Calculated properties

VSnO4 [Pnc2] / revPBE / largest spin moment on one atom: 0.992 μB
cubic BaRuO3, 8 GPa / HSEsol / largest spin moment on one atom: 1.080 μB
KCrGeO4 [P2_13] / PBE+U / largest spin moment on one atom: 2.850 μB
CrFeBr6, isolated sheet, biaxial strain ε_∥ = -1.6% / rSCAN (remark: not the ground state) / largest spin moment on one atom: 3.903 μB